Simulation summary

With r2SCAN+rVV10, we obtain for a free-standing (111) film of 6 cation layers cut from polar orthorhombic (Pca21) HfO2 (polar axis c, with 1 × (OH⁻ added on the positive face and H⁺ added on the negative face), doped with 2 Al for Hf and 1 O vacancy per 45 Å² cell, dopants in the middle layers) (remark: not checked against measurements; the doped film is only metastable; sensitive to the arrangement of H; its sign can depend on which middle layer the dopants took) a change on doping in the vacuum-level step (polarization's positive face minus polarization's negative face) of 0.15 eV.